Relaxed structures from a DFT study of these cases:
- a 2-atom Nb cluster on α-cristobalite SiO2(101) with 4.9 single silanols per nm²
- a single Nb adatom on α-cristobalite SiO2(101) with 4.9 single silanols per nm²
- a 3-atom Nb cluster on α-cristobalite SiO2(101) with 4.9 single silanols per nm²
- a 4-atom Nb cluster on α-cristobalite SiO2(101) with 4.9 single silanols per nm²
- a 5-atom Nb cluster on α-cristobalite SiO2(101) with 4.9 single silanols per nm²
- a 6-atom Nb cluster on α-cristobalite SiO2(101) with 4.9 single silanols per nm²

They can include metastable forms and reference structures, such as a clean host or a free molecule. Learned potentials proposed many of the starting structures, and made any amorphous part.

A slab (H16Nb6O64Si32), relaxed in r2SCAN+rVV10 with the first 40 atoms held:
118
Lattice="12.8567 0 0 -2.0524 12.6918 0 0 0 26.8" pbc="T T F"
H 7.08 2.814 2
H 3.353 5.987 2
H -0.375 9.16 2
H 8.755 12.333 2
H 1.73 0.184 2.474
H 10.859 3.357 2.474
H 7.132 6.53 2.474
H 3.405 9.703 2.474
O 5.86 1.102 3.332
O 2.133 4.275 3.332
O 11.262 7.448 3.332
O 7.535 10.621 3.332
Si 6.589 2.542 3.355
Si 2.862 5.715 3.355
Si -0.866 8.888 3.355
Si 8.264 12.061 3.355
Si 2.254 0.294 3.843
O 9.267 0.518 3.774
Si 11.383 3.467 3.843
O 5.539 3.691 3.774
Si 7.656 6.64 3.843
O 1.812 6.864 3.774
Si 3.929 9.813 3.843
O 10.941 10.037 3.774
O 0 2.816 3.898
O 9.129 5.989 3.898
O 5.402 9.162 3.898
O 1.675 12.335 3.898
Si 5.232 0.017 4.345
O 2.383 1.84 4.29
Si 1.505 3.19 4.345
O 11.512 5.013 4.29
Si 10.634 6.363 4.345
O 7.785 8.186 4.29
Si 6.907 9.536 4.345
O 4.058 11.359 4.29
O 7.806 2.578 4.414
O 4.078 5.75 4.414
O 0.351 8.923 4.414
O 9.48 12.096 4.414
Si 5.374 4.892 4.848
Si 1.645 8.061 4.841
Si 10.78 11.242 4.835
Si 9.107 1.718 4.851
O 10.406 2.68 4.864
O 6.683 5.84 4.865
O 2.948 9.017 4.869
O -0.772 12.195 4.862
O 1.597 3.863 5.802
O 6.944 10.158 5.832
O 5.232 0.603 5.851
O 10.652 6.982 5.859
O 5.158 4.301 6.335
O 1.401 7.431 6.311
O 10.582 10.651 6.311
O 8.938 1.147 6.352
O 0.159 2.16 7.154
Si 0.94 3.566 7.231
Si 4.673 0.39 7.348
O 9.212 5.422 7.349
O 5.587 8.49 7.309
Si 6.369 9.913 7.327
Si 10.045 6.821 7.351
O 1.854 11.664 7.471
O -0.112 4.748 7.564
O 3.644 1.588 7.692
O 5.334 11.126 7.652
Si 5.713 4.487 7.841
O 3.51 6.959 7.844
Si 2.046 7.599 7.779
Si -1.738 10.897 7.805
Si 9.483 1.342 7.865
O 9.209 8.073 7.856
O 10.971 0.748 8.044
O 7.178 3.813 7.972
O -0.281 10.198 7.971
O -1.497 12.471 8.147
O 9.587 2.919 8.244
O 5.884 6.038 8.243
O 2.133 9.157 8.166
Si 12.517 1.113 8.291
Si 8.688 4.254 8.333
Si 4.993 7.397 8.342
O 5.885 0.456 8.411
O 2.083 3.591 8.37
O 7.513 9.951 8.441
Si 1.244 10.482 8.381
O 11.263 6.68 8.479
Si 3.406 2.758 8.783
O 4.695 3.73 8.848
Si -0.23 5.823 8.752
O 1.087 6.782 8.828
O 10.02 10.332 8.821
Si 5.14 12.261 8.79
O 8.475 0.562 8.853
Si 8.704 9.047 9.166
H 7.806 6.819 9.501
O -0.141 1.813 9.755
O 8.812 4.945 9.81
O 7.644 7.71 9.841
O 4.853 7.955 9.851
O 1.324 10.862 9.996
H 0.729 1.716 10.164
O 3.021 2.15 10.243
H -0.412 4.096 10.234
O -0.373 5.066 10.195
O 4.785 11.629 10.241
H 5.707 8.103 10.287
H 2.233 10.849 10.338
H 8.679 4.424 10.606
H 3.659 1.606 10.709
Nb 11.037 7.506 10.738
H 5.433 11.034 10.652
Nb 10.445 10.177 10.948
Nb 0.493 7.409 11.295
Nb -0.089 9.508 11.508
Nb 8.743 8.165 11.763
Nb 8.241 10.307 11.847

A slab (H16Nb6O64Si32), relaxed in r2SCAN+rVV10 with the first 40 atoms held:
118
Lattice="12.8567 0 0 -2.0524 12.6918 0 0 0 26.8" pbc="T T F"
H 7.08 2.814 2
H 3.353 5.987 2
H -0.375 9.16 2
H 8.755 12.333 2
H 1.73 0.184 2.474
H 10.859 3.357 2.474
H 7.132 6.53 2.474
H 3.405 9.703 2.474
O 5.86 1.102 3.332
O 2.133 4.275 3.332
O 11.262 7.448 3.332
O 7.535 10.621 3.332
Si 6.589 2.542 3.355
Si 2.862 5.715 3.355
Si -0.866 8.888 3.355
Si 8.264 12.061 3.355
Si 2.254 0.294 3.843
O 9.267 0.518 3.774
Si 11.383 3.467 3.843
O 5.539 3.691 3.774
Si 7.656 6.64 3.843
O 1.812 6.864 3.774
Si 3.929 9.813 3.843
O 10.941 10.037 3.774
O 0 2.816 3.898
O 9.129 5.989 3.898
O 5.402 9.162 3.898
O 1.675 12.335 3.898
Si 5.232 0.017 4.345
O 2.383 1.84 4.29
Si 1.505 3.19 4.345
O 11.512 5.013 4.29
Si 10.634 6.363 4.345
O 7.785 8.186 4.29
Si 6.907 9.536 4.345
O 4.058 11.359 4.29
O 7.806 2.578 4.414
O 4.078 5.75 4.414
O 0.351 8.923 4.414
O 9.48 12.096 4.414
Si 5.374 4.889 4.828
Si 1.652 8.069 4.842
Si 9.1 1.72 4.853
O 10.409 2.669 4.865
O 6.676 5.848 4.867
O 2.958 9.017 4.867
Si 10.778 11.238 4.859
O -0.772 12.187 4.866
O 5.235 0.689 5.814
O 1.585 3.792 5.843
O 10.713 6.973 5.843
O 6.909 10.155 5.838
O 5.134 4.228 6.269
O 1.461 7.492 6.339
O 8.869 1.168 6.351
O 10.579 10.665 6.359
Si 4.692 0.4 7.307
O 0.311 2.041 7.318
Si 1.038 3.482 7.328
O 9.393 5.224 7.263
Si 10.129 6.656 7.311
Si 6.403 9.896 7.343
O 1.973 11.605 7.259
O 5.698 8.44 7.416
Si 5.765 4.354 7.736
O -0.047 4.649 7.668
O 9.086 7.819 7.705
O 10.96 0.672 7.847
Si 9.485 1.308 7.844
O 3.631 1.487 7.809
O 7.258 3.742 7.809
Si 2.057 7.651 7.83
O 5.342 11.02 7.784
O 3.532 7.005 7.935
O -0.197 10.219 7.941
Si -1.705 10.796 7.872
O 5.912 5.925 8.113
O 5.948 0.437 8.326
O 9.613 2.845 8.335
Si 8.723 4.192 8.312
Si 5.069 7.272 8.316
O 2.168 9.19 8.291
Si 1.327 10.572 8.318
Si 12.444 1.035 8.37
O 11.308 6.637 8.436
O 7.658 9.952 8.352
O -1.646 12.326 8.373
O 2.203 3.587 8.456
O 4.839 3.527 8.748
Si -0.192 5.827 8.754
O 1.08 6.816 8.813
Si 8.888 9.004 8.791
Si 5.155 12.254 8.813
O 8.522 0.497 8.859
O 10.225 9.907 8.858
Si 3.359 2.523 9.094
H 2.355 0.42 9.691
O 8.716 4.958 9.749
O 12.31 1.722 9.835
O 1.356 11.247 9.808
O 2.143 1.35 9.881
O 5.12 7.662 9.929
O 8.449 8.355 10.218
H 2.224 11.327 10.22
H 0.32 1.75 10.278
O -0.137 5.173 10.271
H 5.982 7.964 10.259
O 4.834 11.617 10.276
H -0.707 4.411 10.44
H 8.05 4.738 10.419
H 8.808 7.487 10.427
Nb 5.004 3.587 10.944
Nb 2.189 4.623 10.909
H 4.864 12.214 11.03
Nb 4.16 6.028 11.396
Nb 3.239 2.098 11.633
Nb 2.98 4.23 13.156
Nb 5.321 4.754 13.29

A slab (H16Nb6O64Si32, net moment 2 μB), relaxed in r2SCAN+rVV10 with the first 40 atoms held:
118
Lattice="12.8567 0 0 -2.0524 12.6918 0 0 0 26.8" pbc="T T F"
H 7.08 2.814 2
H 3.353 5.987 2
H -0.375 9.16 2
H 8.755 12.333 2
H 1.73 0.184 2.474
H 10.859 3.357 2.474
H 7.132 6.53 2.474
H 3.405 9.703 2.474
O 5.86 1.102 3.332
O 2.133 4.275 3.332
O 11.262 7.448 3.332
O 7.535 10.621 3.332
Si 6.589 2.542 3.355
Si 2.862 5.715 3.355
Si -0.866 8.888 3.355
Si 8.264 12.061 3.355
Si 2.254 0.294 3.843
O 9.267 0.518 3.774
Si 11.383 3.467 3.843
O 5.539 3.691 3.774
Si 7.656 6.64 3.843
O 1.812 6.864 3.774
Si 3.929 9.813 3.843
O 10.941 10.037 3.774
O 0 2.816 3.898
O 9.129 5.989 3.898
O 5.402 9.162 3.898
O 1.675 12.335 3.898
Si 5.232 0.017 4.345
O 2.383 1.84 4.29
Si 1.505 3.19 4.345
O 11.512 5.013 4.29
Si 10.634 6.363 4.345
O 7.785 8.186 4.29
Si 6.907 9.536 4.345
O 4.058 11.359 4.29
O 7.806 2.578 4.414
O 4.078 5.75 4.414
O 0.351 8.923 4.414
O 9.48 12.096 4.414
Si 1.646 8.065 4.829
Si 10.776 11.242 4.838
Si 9.104 1.718 4.854
O 10.411 2.668 4.866
Si 5.373 4.892 4.855
O 6.681 5.842 4.865
O 2.951 9.021 4.868
O -0.768 12.185 4.868
O 5.264 0.616 5.847
O 1.494 3.847 5.826
O 10.728 6.979 5.831
O 7.002 10.13 5.851
O 8.91 1.131 6.347
O 1.404 7.434 6.283
O 10.539 10.678 6.333
O 5.145 4.33 6.353
O 9.501 5.14 7.236
O 0.409 1.986 7.266
Si 1.018 3.496 7.333
Si 10.209 6.588 7.306
O 5.789 8.323 7.292
Si 6.484 9.776 7.339
Si 4.811 0.291 7.358
O 2.069 11.518 7.401
O 3.581 6.936 7.732
Si 2.065 7.484 7.742
O 9.104 7.716 7.702
O -0.151 10.157 7.727
Si 9.526 1.244 7.842
O 3.712 1.369 7.835
O 7.273 3.821 7.795
Si 5.785 4.428 7.839
Si -1.638 10.77 7.789
O 5.422 10.9 7.78
O 11.036 0.665 7.861
O -0.071 4.507 7.928
Si 12.545 0.988 8.31
O 2.309 3.535 8.307
Si 8.763 4.167 8.309
Si 5.034 7.325 8.315
O 2.15 9.027 8.257
Si 1.335 10.401 8.286
O -1.538 12.283 8.345
O 6.066 0.348 8.361
O 9.586 2.772 8.352
O 5.875 5.947 8.383
O 11.396 6.667 8.402
O 7.694 9.768 8.436
O 1.204 6.55 8.719
O 8.631 0.353 8.842
Si 3.543 2.64 8.817
O 4.873 3.551 8.849
Si 9.021 8.917 8.764
O 10.329 9.863 8.792
Si 5.257 12.117 8.84
Si -0.32 5.653 9.118
O 4.983 8.094 9.748
O 12.504 1.676 9.793
O 8.669 4.887 9.759
H 11.51 3.531 9.87
O 1.288 10.855 9.887
O 11.328 4.473 10.035
H 1.058 11.772 10.09
H 0.489 1.79 10.25
H 9.546 4.854 10.189
O 3.205 2.009 10.284
O 9.125 8.281 10.29
O 4.961 11.532 10.316
H 4.279 7.891 10.388
H 5.04 10.579 10.424
H 8.597 7.492 10.472
Nb 1.349 6.815 10.939
Nb 11.477 7.893 10.923
H 3.238 2.604 11.039
Nb 0.964 9.155 11.5
Nb -0.65 5.586 11.691
Nb -0.483 7.991 13.244
Nb 1.51 6.679 13.485

A slab (H16Nb6O64Si32, net moment 2 μB), relaxed in r2SCAN+rVV10 with the first 40 atoms held:
118
Lattice="12.8567 0 0 -2.0524 12.6918 0 0 0 26.8" pbc="T T F"
H 7.08 2.814 2
H 3.353 5.987 2
H -0.375 9.16 2
H 8.755 12.333 2
H 1.73 0.184 2.474
H 10.859 3.357 2.474
H 7.132 6.53 2.474
H 3.405 9.703 2.474
O 5.86 1.102 3.332
O 2.133 4.275 3.332
O 11.262 7.448 3.332
O 7.535 10.621 3.332
Si 6.589 2.542 3.355
Si 2.862 5.715 3.355
Si -0.866 8.888 3.355
Si 8.264 12.061 3.355
Si 2.254 0.294 3.843
O 9.267 0.518 3.774
Si 11.383 3.467 3.843
O 5.539 3.691 3.774
Si 7.656 6.64 3.843
O 1.812 6.864 3.774
Si 3.929 9.813 3.843
O 10.941 10.037 3.774
O 0 2.816 3.898
O 9.129 5.989 3.898
O 5.402 9.162 3.898
O 1.675 12.335 3.898
Si 5.232 0.017 4.345
O 2.383 1.84 4.29
Si 1.505 3.19 4.345
O 11.512 5.013 4.29
Si 10.634 6.363 4.345
O 7.785 8.186 4.29
Si 6.907 9.536 4.345
O 4.058 11.359 4.29
O 7.806 2.578 4.414
O 4.078 5.75 4.414
O 0.351 8.923 4.414
O 9.48 12.096 4.414
Si 5.381 4.893 4.843
Si 10.773 11.24 4.85
Si 9.105 1.719 4.851
O 10.408 2.673 4.864
O 6.677 5.856 4.862
Si 1.653 8.062 4.853
O 2.951 9.024 4.865
O -0.771 12.183 4.869
O 5.226 0.657 5.833
O 1.534 3.794 5.839
O 10.685 7.016 5.817
O 6.92 10.186 5.822
O 8.906 1.141 6.343
O 5.22 4.291 6.328
O 1.501 7.452 6.343
O 10.503 10.694 6.348
O 9.287 5.288 7.197
Si 4.603 0.424 7.306
O 0.184 2.085 7.318
Si 0.928 3.528 7.311
Si 10.04 6.718 7.259
O 5.479 8.545 7.265
Si 6.287 9.954 7.281
O 1.783 11.683 7.278
O -0.128 4.712 7.639
O 8.989 7.893 7.61
O 3.602 1.615 7.727
O 5.288 11.149 7.672
Si 5.746 4.513 7.84
Si 9.451 1.326 7.858
Si 1.973 7.652 7.88
O -0.322 10.151 7.905
Si 11.059 10.801 7.859
O 10.917 0.67 8.01
O 7.217 3.893 8.071
O 9.607 2.887 8.246
O 5.888 6.097 8.162
O 3.458 7.069 8.161
O 2.081 9.227 8.228
Si 8.762 4.257 8.34
Si 5.012 7.428 8.334
Si 1.189 10.572 8.296
O 5.792 0.433 8.407
Si 12.437 1.049 8.412
O 2.096 3.613 8.418
O 11.202 6.74 8.382
O 7.478 9.927 8.374
O -1.656 12.33 8.387
Si 8.762 9.023 8.743
O 8.411 0.584 8.843
O 4.699 3.8 8.816
Si -0.344 5.862 8.759
O 0.933 6.857 8.824
O 10.071 9.973 8.848
Si 5.077 12.29 8.815
Si 3.43 2.788 8.858
O 8.963 4.96 9.798
O 1.226 11.167 9.79
O 12.536 1.751 9.869
O 5.31 8.028 9.853
H 6.255 8.001 10.1
O 8.34 8.303 10.148
H 9.854 4.893 10.17
O -0.704 5.183 10.193
O 3.289 2.245 10.344
O 4.764 11.65 10.252
H -0.286 4.341 10.401
H 8.759 7.459 10.355
H 0.21 1.34 10.577
Nb 2.752 11.821 11.126
Nb 4.131 9.713 11.159
Nb -0.112 11.727 11.317
H 2.776 8.508 11.915
H 1.152 0.693 11.983
Nb 3.046 1.114 11.963
H -0.714 10.978 12.994
Nb 3.037 9.966 13.118
Nb 1.152 11.583 13.384

A slab (H16Nb6O64Si32), relaxed in PBEsol with the first 40 atoms held:
118
Lattice="12.8567 0 0 -2.0524 12.6918 0 0 0 26.8" pbc="T T F"
H 7.08 2.814 2
H 3.353 5.987 2
H -0.375 9.16 2
H 8.755 12.333 2
H 1.73 0.184 2.474
H 10.859 3.357 2.474
H 7.132 6.53 2.474
H 3.405 9.703 2.474
O 5.86 1.102 3.332
O 2.133 4.275 3.332
O 11.262 7.448 3.332
O 7.535 10.621 3.332
Si 6.589 2.542 3.355
Si 2.862 5.715 3.355
Si -0.866 8.888 3.355
Si 8.264 12.061 3.355
Si 2.254 0.294 3.843
O 9.267 0.518 3.774
Si 11.383 3.467 3.843
O 5.539 3.691 3.774
Si 7.656 6.64 3.843
O 1.812 6.864 3.774
Si 3.929 9.813 3.843
O 10.941 10.037 3.774
O 0 2.816 3.898
O 9.129 5.989 3.898
O 5.402 9.162 3.898
O 1.675 12.335 3.898
Si 5.232 0.017 4.345
O 2.383 1.84 4.29
Si 1.505 3.19 4.345
O 11.512 5.013 4.29
Si 10.634 6.363 4.345
O 7.785 8.186 4.29
Si 6.907 9.536 4.345
O 4.058 11.359 4.29
O 7.806 2.578 4.414
O 4.078 5.75 4.414
O 0.351 8.923 4.414
O 9.48 12.096 4.414
Si 10.783 11.243 4.844
Si 9.112 1.719 4.866
O 10.412 2.684 4.88
Si 5.374 4.89 4.858
O 6.688 5.839 4.882
Si 1.648 8.057 4.857
O 2.953 9.02 4.885
O -0.765 12.196 4.879
O 1.591 3.883 5.8
O 6.965 10.146 5.849
O 5.231 0.582 5.87
O 10.639 6.982 5.871
O 5.135 4.287 6.345
O 1.411 7.424 6.335
O 10.574 10.661 6.33
O 8.961 1.164 6.386
O 0.148 2.193 7.165
Si 0.926 3.616 7.239
O 9.176 5.399 7.329
O 5.565 8.471 7.285
Si 6.374 9.884 7.344
Si 4.69 0.373 7.382
Si 10.03 6.792 7.368
O 1.867 11.647 7.54
O -0.102 4.813 7.587
O 3.654 1.575 7.724
O 5.352 11.117 7.669
Si 2.044 7.571 7.82
Si -1.74 10.918 7.829
Si 9.492 1.359 7.914
Si 5.702 4.471 7.855
O 3.516 6.933 7.905
O 9.188 8.041 7.911
O 7.159 3.762 7.976
O -0.286 10.199 7.997
O 10.989 0.78 8.134
O 5.915 6.024 8.246
O 2.137 9.136 8.215
O -1.484 12.493 8.181
Si 12.546 1.155 8.332
O 9.581 2.934 8.33
O 5.907 0.453 8.448
O 2.094 3.619 8.366
Si 8.653 4.259 8.351
Si 5.012 7.384 8.361
Si 1.24 10.459 8.438
O 11.227 6.63 8.522
O 7.487 9.889 8.504
Si 3.394 2.761 8.798
O 10.009 10.342 8.847
Si 5.16 12.242 8.825
O 8.496 0.551 8.901
O 4.692 3.728 8.894
Si -0.248 5.784 8.9
O 1.109 6.749 8.897
Si 8.705 9.013 9.233
H 7.888 6.741 9.712
O -0.042 1.868 9.793
O 8.725 5.009 9.817
O 4.992 7.947 9.88
O 7.683 7.664 9.996
H 0.888 1.824 10.114
H -0.31 3.803 10.085
O 1.317 10.812 10.073
O -0.364 4.788 10.205
H 5.925 7.983 10.221
O 2.94 2.16 10.258
O 4.809 11.599 10.283
H 2.244 10.793 10.4
H 8.666 4.485 10.632
Nb 11.026 7.495 10.648
H 3.539 1.549 10.716
H 5.472 10.981 10.666
Nb 10.514 10.147 10.926
Nb 0.47 7.291 11.198
Nb -0.099 9.419 11.478
Nb 8.823 8.203 11.845
Nb 8.3 10.326 11.863

A slab (H16Nb6O64Si32), relaxed in rev-vdW-DF2 with the first 40 atoms held:
118
Lattice="12.8567 0 0 -2.0524 12.6918 0 0 0 26.8" pbc="T T F"
H 7.08 2.814 2
H 3.353 5.987 2
H -0.375 9.16 2
H 8.755 12.333 2
H 1.73 0.184 2.474
H 10.859 3.357 2.474
H 7.132 6.53 2.474
H 3.405 9.703 2.474
O 5.86 1.102 3.332
O 2.133 4.275 3.332
O 11.262 7.448 3.332
O 7.535 10.621 3.332
Si 6.589 2.542 3.355
Si 2.862 5.715 3.355
Si -0.866 8.888 3.355
Si 8.264 12.061 3.355
Si 2.254 0.294 3.843
O 9.267 0.518 3.774
Si 11.383 3.467 3.843
O 5.539 3.691 3.774
Si 7.656 6.64 3.843
O 1.812 6.864 3.774
Si 3.929 9.813 3.843
O 10.941 10.037 3.774
O 0 2.816 3.898
O 9.129 5.989 3.898
O 5.402 9.162 3.898
O 1.675 12.335 3.898
Si 5.232 0.017 4.345
O 2.383 1.84 4.29
Si 1.505 3.19 4.345
O 11.512 5.013 4.29
Si 10.634 6.363 4.345
O 7.785 8.186 4.29
Si 6.907 9.536 4.345
O 4.058 11.359 4.29
O 7.806 2.578 4.414
O 4.078 5.75 4.414
O 0.351 8.923 4.414
O 9.48 12.096 4.414
Si 9.108 1.715 4.871
O 10.414 2.681 4.891
Si 5.374 4.888 4.865
O 6.69 5.839 4.893
Si 1.646 8.057 4.861
O 2.956 9.017 4.895
Si 10.782 11.239 4.851
O -0.764 12.196 4.889
O 1.602 3.872 5.81
O 6.956 10.158 5.848
O 5.237 0.614 5.86
O 10.644 6.986 5.876
O 1.386 7.419 6.337
O 10.574 10.633 6.331
O 8.931 1.137 6.381
O 5.136 4.275 6.352
O 0.152 2.156 7.169
Si 0.931 3.578 7.243
O 5.586 8.454 7.297
Si 6.364 9.89 7.345
Si 4.667 0.377 7.359
O 9.226 5.388 7.371
Si 10.044 6.808 7.383
O 1.866 11.628 7.464
O -0.129 4.764 7.571
O 3.61 1.563 7.712
O 5.308 11.101 7.67
Si 2.047 7.564 7.813
Si -1.723 10.881 7.829
Si 9.488 1.312 7.905
Si 5.718 4.448 7.861
O 3.515 6.902 7.858
O 9.177 8.046 7.914
O 7.186 3.749 7.966
O -0.268 10.154 7.997
O 10.982 0.701 8.079
O 2.166 9.127 8.22
O -1.456 12.462 8.172
Si 12.533 1.1 8.32
O 9.612 2.892 8.316
O 5.918 6.004 8.267
O 5.875 0.458 8.442
O 2.079 3.606 8.395
Si 8.687 4.225 8.367
Si 5.002 7.361 8.355
Si 1.264 10.459 8.415
O 11.263 6.69 8.533
O 7.483 9.931 8.502
Si 3.39 2.741 8.813
Si -0.239 5.791 8.826
Si 5.122 12.235 8.825
O 8.48 0.525 8.904
O 4.704 3.694 8.893
O 1.1 6.747 8.889
O 10.025 10.333 8.862
Si 8.689 9.033 9.236
H 7.828 6.771 9.673
O -0.125 1.802 9.799
O 8.754 4.934 9.854
O 4.892 7.93 9.873
O 7.65 7.686 9.977
O 1.357 10.88 10.031
H 0.773 1.733 10.184
H -0.403 3.954 10.189
O -0.393 4.939 10.223
O 2.972 2.129 10.279
H 5.783 8.016 10.284
O 4.739 11.598 10.283
H 2.285 10.904 10.357
H 3.594 1.54 10.736
H 8.644 4.392 10.651
H 5.393 10.997 10.703
Nb 11.063 7.57 10.75
Nb 10.5 10.223 10.974
Nb 0.506 7.405 11.343
Nb -0.069 9.522 11.593
Nb 8.803 8.241 11.853
Nb 8.26 10.383 11.87

A slab (H16Nb6O64Si32), relaxed in PBEsol with the first 40 atoms held:
118
Lattice="12.8567 0 0 -2.0524 12.6918 0 0 0 26.8" pbc="T T F"
H 7.08 2.814 2
H 3.353 5.987 2
H -0.375 9.16 2
H 8.755 12.333 2
H 1.73 0.184 2.474
H 10.859 3.357 2.474
H 7.132 6.53 2.474
H 3.405 9.703 2.474
O 5.86 1.102 3.332
O 2.133 4.275 3.332
O 11.262 7.448 3.332
O 7.535 10.621 3.332
Si 6.589 2.542 3.355
Si 2.862 5.715 3.355
Si -0.866 8.888 3.355
Si 8.264 12.061 3.355
Si 2.254 0.294 3.843
O 9.267 0.518 3.774
Si 11.383 3.467 3.843
O 5.539 3.691 3.774
Si 7.656 6.64 3.843
O 1.812 6.864 3.774
Si 3.929 9.813 3.843
O 10.941 10.037 3.774
O 0 2.816 3.898
O 9.129 5.989 3.898
O 5.402 9.162 3.898
O 1.675 12.335 3.898
Si 5.232 0.017 4.345
O 2.383 1.84 4.29
Si 1.505 3.19 4.345
O 11.512 5.013 4.29
Si 10.634 6.363 4.345
O 7.785 8.186 4.29
Si 6.907 9.536 4.345
O 4.058 11.359 4.29
O 7.806 2.578 4.414
O 4.078 5.75 4.414
O 0.351 8.923 4.414
O 9.48 12.096 4.414
Si 5.376 4.889 4.837
Si 9.104 1.721 4.869
O 10.417 2.671 4.88
O 6.682 5.849 4.884
Si 1.655 8.067 4.857
O 2.965 9.018 4.884
Si 10.78 11.236 4.873
O -0.766 12.186 4.882
O 5.216 0.685 5.827
O 6.91 10.159 5.845
O 1.607 3.784 5.854
O 10.723 6.955 5.859
O 5.115 4.221 6.279
O 8.876 1.194 6.388
O 1.465 7.505 6.37
O 10.571 10.67 6.385
Si 4.669 0.386 7.327
O 0.303 2.015 7.293
Si 1.045 3.456 7.338
O 9.391 5.211 7.309
Si 10.144 6.64 7.338
O 1.955 11.582 7.267
O 5.692 8.431 7.416
Si 6.398 9.891 7.355
Si 5.756 4.35 7.748
O -0.045 4.633 7.663
O 9.1 7.816 7.714
O 7.248 3.725 7.813
O 5.326 11.013 7.8
O 10.945 0.696 7.935
Si 9.465 1.333 7.902
O 3.597 1.459 7.861
Si 2.048 7.658 7.877
Si -1.729 10.799 7.914
O 3.53 7.014 8
O -0.221 10.209 7.999
O 5.918 5.923 8.126
O 5.928 0.433 8.35
Si 12.449 1.056 8.41
O 9.588 2.86 8.444
Si 8.688 4.209 8.377
Si 5.078 7.276 8.356
O 2.149 9.194 8.369
O 7.65 9.954 8.376
Si 1.305 10.582 8.366
O -1.661 12.329 8.43
O 2.184 3.551 8.505
O 11.319 6.617 8.478
O 4.837 3.511 8.77
Si -0.181 5.785 8.785
Si 8.872 8.986 8.819
Si 5.135 12.243 8.842
O 8.502 0.495 8.906
O 1.081 6.799 8.863
O 10.204 9.906 8.914
Si 3.366 2.509 9.157
H 2.429 0.359 9.845
O 8.614 5.006 9.803
O 1.347 11.298 9.847
O 12.434 1.792 9.865
O 2.176 1.302 10.019
O 5.196 7.675 9.97
H 0.5 1.712 10.237
O 8.398 8.297 10.227
H 2.242 11.396 10.229
O -0.115 5.081 10.288
H 6.099 7.937 10.263
O 4.797 11.603 10.31
H -0.563 4.211 10.36
H 7.884 4.804 10.439
H 8.713 7.383 10.367
Nb 2.23 4.643 10.905
Nb 5.034 3.621 10.951
H 4.877 12.202 11.071
Nb 4.214 6.041 11.383
Nb 3.291 2.133 11.686
Nb 2.987 4.289 13.11
Nb 5.313 4.812 13.272

A slab (H16Nb6O64Si32), relaxed in rev-vdW-DF2 with the first 40 atoms held:
118
Lattice="12.8567 0 0 -2.0524 12.6918 0 0 0 26.8" pbc="T T F"
H 7.08 2.814 2
H 3.353 5.987 2
H -0.375 9.16 2
H 8.755 12.333 2
H 1.73 0.184 2.474
H 10.859 3.357 2.474
H 7.132 6.53 2.474
H 3.405 9.703 2.474
O 5.86 1.102 3.332
O 2.133 4.275 3.332
O 11.262 7.448 3.332
O 7.535 10.621 3.332
Si 6.589 2.542 3.355
Si 2.862 5.715 3.355
Si -0.866 8.888 3.355
Si 8.264 12.061 3.355
Si 2.254 0.294 3.843
O 9.267 0.518 3.774
Si 11.383 3.467 3.843
O 5.539 3.691 3.774
Si 7.656 6.64 3.843
O 1.812 6.864 3.774
Si 3.929 9.813 3.843
O 10.941 10.037 3.774
O 0 2.816 3.898
O 9.129 5.989 3.898
O 5.402 9.162 3.898
O 1.675 12.335 3.898
Si 5.232 0.017 4.345
O 2.383 1.84 4.29
Si 1.505 3.19 4.345
O 11.512 5.013 4.29
Si 10.634 6.363 4.345
O 7.785 8.186 4.29
Si 6.907 9.536 4.345
O 4.058 11.359 4.29
O 7.806 2.578 4.414
O 4.078 5.75 4.414
O 0.351 8.923 4.414
O 9.48 12.096 4.414
Si 5.375 4.886 4.845
Si 9.101 1.716 4.872
O 10.417 2.67 4.891
O 6.684 5.848 4.893
Si 1.653 8.064 4.862
O 2.966 9.018 4.893
Si 10.779 11.233 4.877
O -0.764 12.188 4.893
O 5.224 0.691 5.83
O 6.918 10.172 5.843
O 1.588 3.796 5.856
O 10.714 6.98 5.854
O 5.122 4.211 6.29
O 8.855 1.156 6.378
O 1.458 7.477 6.367
O 10.569 10.643 6.383
Si 4.669 0.405 7.333
O 0.297 2.029 7.323
Si 1.032 3.479 7.348
O 9.395 5.212 7.286
Si 10.122 6.66 7.329
Si 6.38 9.901 7.346
O 1.942 11.602 7.284
O 5.671 8.437 7.388
O -0.069 4.651 7.685
O 9.056 7.82 7.713
O 7.267 3.702 7.828
Si 5.778 4.349 7.757
O 5.301 11.028 7.775
O 10.957 0.624 7.875
Si 9.483 1.288 7.878
O 3.604 1.497 7.851
Si 2.064 7.634 7.868
Si -1.709 10.772 7.906
O 3.539 6.959 7.982
O -0.204 10.16 7.981
O 5.963 5.93 8.121
Si 5.086 7.267 8.336
O 2.202 9.183 8.327
O 5.924 0.451 8.371
Si 12.445 1.018 8.397
O 9.641 2.83 8.381
Si 8.731 4.177 8.351
O 7.62 9.961 8.39
Si 1.322 10.554 8.36
O -1.616 12.312 8.402
O 2.184 3.591 8.502
O 11.297 6.66 8.474
O 4.844 3.555 8.804
Si -0.206 5.822 8.795
Si 8.854 8.997 8.823
Si 5.132 12.244 8.844
O 8.514 0.485 8.911
O 1.078 6.813 8.872
O 10.202 9.901 8.91
Si 3.358 2.54 9.155
H 2.37 0.394 9.825
O 8.708 4.95 9.798
O 12.325 1.707 9.874
O 1.347 11.229 9.863
O 2.138 1.337 9.997
O 5.174 7.681 9.952
O 8.389 8.327 10.248
H 0.36 1.7 10.3
O -0.17 5.155 10.32
H 6.065 7.955 10.264
H 2.226 11.29 10.284
O 4.806 11.574 10.306
H 12.126 4.367 10.461
H 8.025 4.721 10.467
H 8.766 7.454 10.458
Nb 4.999 3.656 11
Nb 2.178 4.657 11.006
H 4.919 12.142 11.086
Nb 4.162 6.086 11.456
Nb 3.24 2.143 11.708
Nb 2.973 4.302 13.219
Nb 5.321 4.869 13.328
